Simulation summary

Within transition-state theory on rev-vdW-DF2//r2SCAN+rVV10, the reaction O-H* + Mo(C6H6)2 → O-Mo(C6H6)(C6H6·H)* at a full inhibitor layer of acetic acid (bound by AcOH + OH* → C2H3O2* + H2O; 3.4 per nm²) on amorphous SiO2 with 4.1 OH per nm² (1.45 nm² cell, gas at 10 Pa) (remark: not checked against measurements; one patch of a glass that a learned potential made; the slab has a lower form; with estimated vibrations) is found to have a log10 k_fwd (k_fwd in s⁻¹, adsorbed reactant) at 250 °C of -12.1.